Simulation summary

Crystal, Space group, Case, Functional, Remark, Formation energy E_f [eV]
monoclinic trimagnesium diantimonide, C2/m, "neutral antimony self-interstitial (Sb_i), -2% biaxial (10-10) strain, 30-atom supercell, Mg-rich conditions", PBE+D3(BJ), doubtful: it includes the strain energy of another functional's geometry, 3.17
triclinic NbWMo2S8 (niobium tungsten molybdenum sulfide), P1, "neutral sulfur vacancy defect (VS) (site 6 of 8), 24-atom host supercell, chemical potentials taken from the elemental phases", r2SCAN+D3(BJ), -, 3.15
covellite copper(II) sulphide, -, "neutral copper vacancy defect (VCu) (3-fold site), 36-site supercell, μ_S at the S-rich limit", LDA, doubtful: it includes the strain energy of another functional's geometry, 0.53
rhombohedral Hf3Ge3N8, R3, "neutral hydrogen interstitial (H_i), 28-atom host supercell, chemical potentials taken from the elemental phases", PBE, doubtful: it includes the strain energy of another functional's geometry, 0.81
Na3Cr3GeO8, P2/m, "neutral H interstitial, 30-atom cell, from the pure elements", PBEsol, -, 1.44
WMoN2, P3m1, "neutral Mo vacancy (site 1 of 2), 32-atom cell, from the pure elements", PET-MAD-S 1.6 (machine-learned potential), -, -0.25
cubic V2HfSi (vanadium hafnium silicide), Fm-3m, "neutral hafnium-on-vanadium antisite defect (Hf_V), 32-atom host supercell, chemical potentials taken from the elemental phases", PBE, doubtful: it includes the strain energy of another functional's geometry, 1.26
bromargyrite (silver monobromide), -, "neutral bromine self-interstitial (Br_i), 32-site supercell, μ_Ag at the Ag-rich limit", PBEsol, doubtful: it includes the strain energy of another functional's geometry, 0.75
monoclinic Y2Sc3N5 (yttrium scandium nitride), C2/m, "neutral nitrogen vacancy defect (VN) (next to 2 Sc and 4 Y), 30-atom host supercell, chemical potentials taken from the elemental phases", PET-OMat-S (machine-learned potential), -, 3.30
tetragonal BeCdSi2P4, I-4, "neutral cadmium vacancy defect (VCd), 32-atom host supercell, chemical potentials taken from the elemental phases", PBE, -, 2.57
MgZn5O6, P3m1, "neutral Mg-on-Zn antisite (site 5 of 5), 36-atom cell, from the pure elements", SevenNet-l3i5 (machine-learned potential), -, -2.39
tetragonal Hf2GeSiO8, I-4, "neutral germanium-on-hafnium antisite defect (GeHf) (site 1 of 2), 24-atom host supercell, chemical potentials taken from the elemental phases", PBEsol, doubtful, 7.51
hexagonal ordered Ge1.5Si1.5N4, P-6, "neutral silicon-on-germanium antisite defect (SiGe), 28-atom host supercell, chemical potentials taken from the elemental phases", PBE, -, -2.44
GdS, Fm-3m, "neutral Gd vacancy, 32-atom cell, Gd-rich", PET-OMat-S (machine-learned potential), not the ground state, 1.71
TaNbC2, P-3m1, "neutral Ta vacancy, 32-atom cell, from the pure elements", PET-MAD-S 1.6 (machine-learned potential), -, 5.45
rhombohedral magnesium nitride chloride, R-3m, "neutral magnesium self-interstitial (Mg_i), 28-atom host supercell, chemical potentials taken from the elemental phases", PBEsol, -, 6.48